Calculated properties

compound; space group; case; functional; remark; result
ordered Hf₀.₅Zr₀.₅O₂; Pc, monoclinic; F_O-Al_Zr associate, polar orthorhombic phase, Hf and Zr in alternate (001) planes, charge -1, spin 1/2, on the O site with 1 Hf and 2 Zr at a mean 2.11 Å, about C1 symmetry, nucleus: Al with 5 O at 1.90 to 1.98 Å and 1 F at 1.93 Å, part of the defect, 3.95 Å from the atom with the most spin; DD-PBE0 on HSE06 geometries; the isotropic part lacks core polarization; "isotropic ²⁷Al hyperfine coupling a -0.56 MHz; axial ²⁷Al hyperfine coupling b (A∥ = a + 2b) -0.27 MHz"
Si-N cleavage by F⁻(aq) + NH₄⁺(aq) in Si(NHSiH₃)₂(NH₂)-NH₂ (SiN cluster model); -; extra explicit H2O: 3, etchant: 1 mol/L, preassociated, mechanism: associative; ωB97M-V/SMD//B3LYP-D4; this method missed its lab check; "electronic energy of the reactant complex relative to the separated reactants -42.8 kJ/mol; electronic energy of the first transition state relative to the separated reactants (Si-F forms) -21.5 kJ/mol; electronic energy of the first intermediate relative to the separated reactants (adduct) -84.3 kJ/mol; electronic energy of the second intermediate relative to the separated reactants (adduct) -87.9 kJ/mol; electronic energy of the second transition state relative to the separated reactants (Si-N breaks) -51.7 kJ/mol; electronic energy of the product complex relative to the separated reactants -122.2 kJ/mol"
diffusion of the pair of substitutional Cu and a vacancy on Rh sites along the Σ5 (310)[001] symmetric tilt grain boundary in CsCl-type RhAl; -; -; PBEsol; not checked against measurements; "migration barrier (along [001]) 2.11 eV; migration barrier (along [1-30]) 4.69 eV; migration barrier in the easiest direction minus the bulk's -1.36 eV; migration barrier in the easiest direction minus the bulk's, plus the segregation energy -2.71 eV"
interstitial H in amorphous In-Sn-Zn oxide (In:Sn:Zn = 4:1:1); -; -; HISS; "a learned potential made the glass; not checked against measurements"; standard deviation over samples of the transition level (+1/-1, between each charge's most stable site, counting only the hydride at -1) 0.13 eV
a shorted capacitor of polar (Pca21) Hf0.5Zr0.5O2 (001) between Ti-ended TiN(111) electrodes; -; 8 cation planes thick, ordered alloy, rock-salt TiN strained to fit the film, abrupt single-domain model, polarization counted from cubic fluorite, with Ta in place of all the outermost cations and 1/2 O added for each outermost cation at its top interface, polarized toward the top interface; LDA on r2SCAN+rVV10 geometries; not checked against measurements; out-of-plane electric field in the film (negative if it opposes the polarization) 1.3 MV/cm
ordered In₀.₂₅Al₀.₇₅P; P4̄3m, cubic; W_In defect, alloy with ordered site occupancies, growth conditions best suited to forming the defect, μ_W − μ_W(elemental) = -0.43 eV, μ_In − μ_In(elemental) = -0.35 eV; r2SCAN with HSE06 band edges; "the defect may not keep this charge in a larger cell; not checked against measurements"; formation energy with Fermi level at valence band top (charge +3) 1.65 eV
amorphous SiO₂ surface with a coverage of 4.1 OH/nm²; -; "etch step (*O)2SiF2 + ClF3(g) → (*O)SiF3 + *OClF2 (ClF3 breaking the Si-O back bond; once the site has reacted with 1 HF), attack on the 1.61 Å bond of the Si with pre-reaction bonds to F (1.57, 1.58 Å) and O (1.60, 1.61 Å), in a cell of 1.45 nm²"; transition-state theory on rev-vdW-DF2//r2SCAN+rVV10; "r2SCAN+rVV10 missed its lab check on barriers; a higher saddle may lie on the way; a lower path may exist; one patch of a glass that a learned potential made; one site of one small amorphous model; the surface is metastable, as it has a lower form"; "log10 of the rate of crossing the barrier in s⁻¹ (from the gas at 1 Torr, per free site, 25 °C) 0.2; log10 of the rate of crossing the barrier in s⁻¹ (from the gas at 1 Torr, per free site, 250 °C) 0.2; log10 of the rate of crossing the barrier in s⁻¹ (from the gas at 1 Torr, per free site, 600 °C) 0.4; log10 of the rate constant of crossing the barrier in s⁻¹ (from the adsorbed state, 25 °C) 1.1; log10 of the rate constant of crossing the barrier in s⁻¹ (from the adsorbed state, 250 °C) 5.7; log10 of the rate constant of crossing the barrier in s⁻¹ (from the adsorbed state, 600 °C) 8.1"
In-Ga-Zn oxide (amorphous, 10:1:1 metal atomic ratio); -; "O atom (bonded to 3 In; 3.52 Å from the defect) at an O vacancy holding one H (charge -1; as H on metal; the missing O was bonded to 4 In; nearest metals In at 2.0 Å, In at 2.5 Å, In at 2.5 Å, Ga at 2.7 Å and In at 3.2 Å)"; LAK on r2SCAN geometries; "such values missed their lab check; a learned potential made the glass; it may ionize in a larger cell; metals trap two of the electrons, and in HSE06 such forms are almost never as stable as charge +1; includes a lasting rearrangement of the glass"; quadrupole coupling C_Q of ¹⁷O 4.75 MHz
gas-phase ion-pair formation e⁻ + GaMe2(hmds) → GaMe2⁺ + hmds⁻ + e⁻; -; hmds: bis(trimethylsilyl)amido; ωB97M-V//ωB97X-D3(BJ); not checked against measurements; thermochemical threshold energy at 0 K 7.43 eV
Si(110) with every top Si atom bearing a single F; -; "etch step (*Si)SiF3 + Cl(g) → *Si• + SiClF3(g) (Cl• breaking the last Si-Si back bond; once the site has reacted with 2 F2), lateral cell area of 1.25 nm²"; r2SCAN+rVV10; -; "Si-Cl distance at the transition state (a bond that the reaction forms) 2.74 Å; Si-Si distance at the transition state (a bond that the reaction breaks) 2.41 Å; lower bound on the transition state's imaginary frequency 225 cm-1"
the reaction Al(CH3CH(CH2)CH3)(CH2CHCH2)* → Al(CH3CH(CH2)CH3)* + CH2CHCH2* on Al-terminated Ni2Al3(10-11); -; -; r2SCAN+rVV10//rev-vdW-DF2; "the same calculation in rev-vdW-DF2 missed its lab check; the saddle has no imaginary mode on a rigid slab; the barrier may be too low, as DFT didn't follow the whole path"; activation barrier from the adsorbed reactant 0.21 eV
LaCl₃ (bulk); P63/m; etch reaction LaCl3(s) + 2 Hacnac(g) → LaCl(acnac)2(g) + 2 HCl(g) (acnac = 4-iminopent-2-en-2-olate); r2SCAN+rVV10; -; overall reaction energy per atom removed 3.42 eV
Ni replacing Al at the (112)[11̄0] STGB in θ-CuAl₂; -; areal solute density 1/0.83 nm⁻²; RPBE; not checked against measurements; segregation energy from a substitutional site in bulk CuAl2 (negative if bound) (most stable site) -0.96 eV
the reaction CH3CHNHCH3* → CH3CNHCH3* + H* on Co/Si-terminated CoSi2(110); -; -; rev-vdW-DF2; not checked against measurements; reaction energy (each species adsorbed separately) 0.57 eV
sixfold-coordinated site on ScF₃(100); -; reaction Sc* + F* + Ga(NMe2)3(g) → Sc(NMe2)* + GaF(NMe2)2(g) at a top Sc atom (originally bonded to 6 F), lateral cell area of 1.62 nm²; rev-vdW-DF2//r2SCAN+rVV10; not checked against measurements; reaction energy of the ligand's uptake 0.46 eV
glassy In₂O₃; -; "In atom (bonded to 6 O; 3.67 Å from the defect) at interstitial H (charge -1; as H on metal; nearest metals In at 1.7 Å, In at 2.2 Å, In at 2.6 Å, In at 2.8 Å and In at 2.9 Å)"; HSE06 on r2SCAN geometries; "such values missed their lab check, which had only other elements; a learned potential made the glass; usually not the lowest form at this charge"; quadrupole coupling C_Q of ¹¹⁵In 119 MHz